First-principles data

amorphous InGaZnO4 of low density (5.24 g/cm³), Zn atom (bonded to 4 O; 3.31 Å from the defect) at interstitial H (charge -1; as a hydroxyl; nearest metals Zn at 2.3 Å, Zn at 2.6 Å, In at 2.9 Å, In at 3.0 Å and In at 3.3 Å) by HSE06 on r2SCAN geometries (remark: such values missed their lab check; a learned potential made the glass; metals trap two of the electrons, and in HSE06 such forms are almost never as stable as charge +1) => ⁶⁷Zn NQCC (C_Q) -10.3 MHz
amorphous In-Zn-O with In:Zn = 1:3, Zn atom (bonded to 4 O; 2.57 Å from the defect) at an O vacancy holding one H (charge +1; as H on metal; the missing O was bonded to 1 In and 3 Zn; nearest metals Zn at 1.7 Å, In at 2.1 Å, Zn at 2.2 Å, Zn at 2.5 Å and Zn at 3.1 Å) by LAK on r2SCAN geometries (remark: such values missed their lab check; a learned potential made the glass; the sign means little, as η is near 1) => ⁶⁷Zn NQCC (C_Q) 19.3 MHz
a-In–Ga–Zn–O with cation ratio In:Ga:Zn = 3:1:2, Zn atom (bonded to 4 O at 1.89 to 2.11 Å), defect-free, quenched sample 4 by LAK on r2SCAN geometries (remark: such values missed their lab check; a learned potential made the glass) => ⁶⁷Zn NQCC (C_Q) 29.8 MHz
a-In–Ga–Zn–O with cation ratio In:Ga:Zn = 1:3:2, Zn atom (bonded to 5 O at 2.01 to 2.19 Å), defect-free, quenched sample 5 by LAK on r2SCAN geometries (remark: such values missed their lab check; a learned potential made the glass) => ⁶⁷Zn NQCC (C_Q) -18.7 MHz
amorphous Ga-Zn oxide (Ga:Zn = 1:2), Zn atom (bonded to 4 O at 2.02 to 2.12 Å), defect-free, quenched sample 1 by r2SCAN with semicore states (remark: such values missed their lab check; a learned potential made the glass) => ⁶⁷Zn NQCC (C_Q) -15.0 MHz